C10H18Br2N4O2Sn in P-1 by GAM -> mean electron mass 1.76 m_e
cubic double perovskite strontium zinc tungstate by AM05 -> mean electron mass 1.58 m_e
Cd3Be2STe4 in #8 by DFT (r2SCAN) -> mean electron mass 0.17 m_e
CClN in #59 by rVV10 -> mean electron mass 0.89 m_e